Calculated properties

We ran r²SCAN on Ca2Pd7ZnP3 (I-4m2) and found that its Pd 4d electron count per atom (filled states) is 9.3, its barycentre of the filled part of the Pd 4d band referenced to the Fermi energy is -3.30 eV, its Zn 3d electron count per atom (filled states) is 10, its barycentre of the filled part of the Zn 3d band referenced to the Fermi energy is -7.04 eV, its P 3p electron count per atom (filled states) is 3.9 and its barycentre of the filled part of the P 3p band referenced to the Fermi energy is -4.02 eV.
We ran r²SCAN on BaMg7Al5 (Imm2) and found that its Ba 5p electron count per atom (filled states) is 6.0, its barycentre of the filled part of the Ba 5p band referenced to the Fermi energy is -13.66 eV, its Al 3p electron count per atom (filled states) is 3.0 and its barycentre of the filled part of the Al 3p band referenced to the Fermi energy is -2.97 eV.